According to harmonic transition-state theory on rev-vdW-DF2, the elementary step Si3H8(ads) + F(ads) → SiH3SiH2SiH2(ads) + HF(ads) on C54-TiSi2(131) (Si/Ti termination, axes a < b < c) (remark: this method missed its lab check on barriers; only an estimate, as no saddle converged; further bonds break past the saddle) has a log10 of the forward rate constant in s⁻¹ (200 °C, per site at unit coverages) of -7.1, a log10 of the forward rate constant in s⁻¹ (300 °C, per site at unit coverages) of -3.5 and a log10 of the forward rate constant in s⁻¹ (400 °C, per site at unit coverages) of -0.9.
At the harmonic transition-state theory on r2SCAN+rVV10//rev-vdW-DF2 level, MoO2Cl2(a) → MoO2Cl(a) + Cl(a) on the Mo(321) surface with a preadsorbed aluminum density of 5.4 atoms/nm² (1.11 nm² cell) (remark: the same calculation in rev-vdW-DF2 missed its lab check on clean surfaces' barriers; it may split as it lands; may be too fast, as any rise to the separated fragments isn't counted) shows a log10 of the forward rate constant in s⁻¹ (200 °C) of 6.9, a log10 of the forward rate constant in s⁻¹ (300 °C) of 8.0 and a log10 of the forward rate constant in s⁻¹ (400 °C) of 8.8.
At the harmonic transition-state theory on optB88-vdW//rev-vdW-DF2 level, the reaction Rh(Me-amd)(CO)2* → Rh(Me-amd)(CO)* + CO* on Rh(111) precovered with 11.4 Al per nm² (1.57 nm² cell, Me-amd: N,N'-dimethylacetamidinate) (remark: the same calculation in rev-vdW-DF2 missed its lab check on clean surfaces' barriers; the surface itself rearranges; the layer rearranges into a higher form than its reference, and a lower one may exist; an adsorbed state may be short-lived; it may split as it lands; the layer has a lower arrangement that the search missed; the barrier may be far too high, as the path may not begin at the reactant's lowest pose; the search may have missed a lower arrangement of the layer; only an estimate, as no saddle converged; may be too fast, as any rise to the separated fragments isn't counted) shows a log10 of the forward rate constant in s⁻¹ (200 °C) of 7.0, a log10 of the forward rate constant in s⁻¹ (300 °C) of 7.9 and a log10 of the forward rate constant in s⁻¹ (400 °C) of 8.6.
At the harmonic transition-state theory on r2SCAN+rVV10//rev-vdW-DF2 level, the elementary step *Al(CH3CH(CH2)CH3) + *H → *Al + *CH3CH(CH3)CH3 on the Al/Ru termination of RuAl(110) (remark: the same calculation in rev-vdW-DF2 missed its lab check on barriers; the slab's lower magnetic state isn't used) shows a log10 of the forward rate constant in s⁻¹ (200 °C, per site at unit coverages) of -6.2, a log10 of the forward rate constant in s⁻¹ (300 °C, per site at unit coverages) of -2.8, a log10 of the forward rate constant in s⁻¹ (400 °C, per site at unit coverages) of -0.5 and a log10 of the backward rate constant in s⁻¹ (300 °C, per site at unit coverages) of 1.3.
At the harmonic transition-state theory on r2SCAN+rVV10//rev-vdW-DF2 level, the reaction NiCp(NO)* → Ni(Cp)* + NO* on Ni-terminated δ-Ni2Si(100) (axes b < a < c) precovered with 22.9 Ni per nm² (1.05 nm² cell) (remark: the same calculation in rev-vdW-DF2 missed its lab check on clean surfaces' barriers; may include the slab's own magnetism; the barrier may be too high, as the path starts above the reactants' lowest state; the program warned about an electronic state; only an estimate, as no saddle converged; may be too fast, as any rise to the separated fragments isn't counted) shows a log10 of the forward rate constant in s⁻¹ (200 °C) of 7.2, a log10 of the forward rate constant in s⁻¹ (300 °C) of 8.3 and a log10 of the forward rate constant in s⁻¹ (400 °C) of 9.1.
At the harmonic transition-state theory on RPBE//rev-vdW-DF2 level, the reaction Ru(C2H5)Cp(CO)2* → Ru(C2H5)(CO)2* + (Cp)* on Ru(0001) precovered with 1.3 (Cp) per nm² (1.59 nm² cell) (remark: no saddle, and the path may rise further; may be too fast, as any rise to the separated fragments isn't counted) shows a log10 of the forward rate constant in s⁻¹ (200 °C) of 5.7, a log10 of the forward rate constant in s⁻¹ (300 °C) of 7.0, a log10 of the forward rate constant in s⁻¹ (400 °C) of 7.8 and a log10 of the reaction probability per collision from the gas (300 °C, if the layer doesn't block it) of -10.4.
At the harmonic transition-state theory on optB88-vdW//rev-vdW-DF2 level, the reaction CH3OH* → CH2OH* + H* on Ir(211) precovered with 1.6 (Cp) per nm² (1.82 nm² cell) (remark: the same calculation in rev-vdW-DF2 missed its lab check on clean surfaces' barriers) shows a log10 of the forward rate constant in s⁻¹ (200 °C) of 8.1, a log10 of the forward rate constant in s⁻¹ (300 °C) of 8.9, a log10 of the forward rate constant in s⁻¹ (400 °C) of 9.5, a log10 of the backward rate constant in s⁻¹ (300 °C, per site at unit coverages) of 3.0 and a log10 of the reaction probability per collision from the gas (300 °C, if the layer doesn't block it) of -0.8.
According to harmonic transition-state theory on r2SCAN+rVV10//rev-vdW-DF2, the reaction CH3CH(CH3)NCHCHNC(CH2)CH3* → CH3C(CH2)NCHCHNC(CH3)CH3* + H* on Al-terminated NiAl(100) (remark: the same calculation in rev-vdW-DF2 missed its lab check on barriers) has a log10 of the forward rate constant in s⁻¹ (200 °C) of 8.7, a log10 of the forward rate constant in s⁻¹ (300 °C) of 9.5, a log10 of the forward rate constant in s⁻¹ (400 °C) of 10.0, a log10 of the backward rate constant in s⁻¹ (300 °C, per site at unit coverages) of 6.2 and a log10 of the reaction probability per collision from the gas (300 °C) of 0.0.
At the harmonic transition-state theory on RPBE//rev-vdW-DF2 level, the reaction Al(C2H5)2(Cp)* → Al(C2H5)2* + (Cp)* on Al-terminated D023-ZrAl3(110) (remark: a reactant or product has no intact minimum; the reactant is unbound in this method, so this means little) shows a log10 of the forward rate constant in s⁻¹ (200 °C) of 11.0, a log10 of the forward rate constant in s⁻¹ (300 °C) of 11.4 and a log10 of the forward rate constant in s⁻¹ (400 °C) of 11.7.
According to harmonic transition-state theory on RPBE//rev-vdW-DF2, the step Al(CH3)I* → AlI* + CH3* on the θ phase of CuAl2, (101) facet, Al/Cu-terminated has a log10 of the forward rate constant in s⁻¹ (200 °C) of 4.2, a log10 of the forward rate constant in s⁻¹ (300 °C) of 5.5, a log10 of the forward rate constant in s⁻¹ (400 °C) of 6.4 and a log10 of the backward rate constant in s⁻¹ (300 °C, per site at unit coverages) of 5.9.